DFT results

La3SbSe6 in Cmc21 | r2SCAN+rVV10 | splitting of the top two valence bands 0.25 eV
C12H30N8O6Pt in P-1 | r2SCAN+rVV10 | splitting of the top two valence bands 0.61 eV
In2LiKO4 in Cmcm | r2SCAN meta-GGA | splitting of the top two valence bands 0.00 eV
C13H11BF2N2O in P-1 | r2SCAN+rVV10 | splitting of the top two valence bands 0.06 eV
Yb2SI2 in R-3m | r2SCAN+rVV10 | splitting of the top two valence bands 0.00 eV
YHo3N4 in Pm-3m | r2SCAN meta-GGA | splitting of the top two valence bands 0.00 eV
C16H14Cl2N4OZn in P-1 | r2SCAN+rVV10 | splitting of the top two valence bands 0.22 eV
SnAg2SrSe4 in I222 | r2SCAN+rVV10 | splitting of the top two valence bands 1.84 eV
Ba4Ga6O12S in I-43m | r2SCAN meta-GGA | splitting of the top two valence bands 0.00 eV
Ce2NaRb3Te6 in C2/m | r2SCAN+rVV10 | splitting of the top two valence bands 0.00 eV
KGe3As3 in Pnma | r2SCAN+rVV10 | splitting of the top two valence bands 0.16 eV
Pr3Rb3P4S16 in P-1 | r2SCAN+rVV10 | splitting of the top two valence bands 0.02 eV
CaZnSiO4·H2O in Cc | r2SCAN meta-GGA | splitting of the top two valence bands 0.00 eV
K4I2O9 (potassium dimesoperiodate) in P63/mmc | r2SCAN meta-GGA | splitting of the top two valence bands 0.00 eV
Zn2HgK2H6 in P-1 | r2SCAN meta-GGA | splitting of the top two valence bands 0.43 eV
Cs2Na3Br5 in C2/m | r2SCAN+rVV10 | splitting of the top two valence bands 0.05 eV
DyAsO4 in I41/amd | r2SCAN meta-GGA | splitting of the top two valence bands 0.01 eV
LiVTeO6 in P-31c | r2SCAN meta-GGA | splitting of the top two valence bands 0.00 eV
LuRbO2 in R-3m | r2SCAN meta-GGA | splitting of the top two valence bands 0.00 eV
AgGa2O6As in C2/c | r2SCAN meta-GGA | splitting of the top two valence bands 0.00 eV
Na2PbP2O7 in P-1 | r2SCAN meta-GGA | splitting of the top two valence bands 0.07 eV
SnLi2SiS4 in Cm | r2SCAN meta-GGA | splitting of the top two valence bands 0.73 eV
C14H18O10S2 in P-1 | r2SCAN+rVV10 | splitting of the top two valence bands 0.12 eV
Ca2Al2SiO7 (C2AS) in P21 | r2SCAN meta-GGA | splitting of the top two valence bands 0.04 eV